TiAgAuGa (space group P4/nmm) by MACE-MPA-0 (machine-learned potential) → transverse speed of sound in a polycrystal 1.434 km/s, elastic Debye temperature 187.8 K